DFT results

| formula | symmetry | functional | average distance from the S site to its 3 nearest neighbors [angstrom] |
|---|---|---|---|
| HfPtS4 | P2/m | PBE+D3(BJ) | 2.482 |
| Zr2TiMoS8 | P2/m | rev-vdW-DF2 | 2.495 |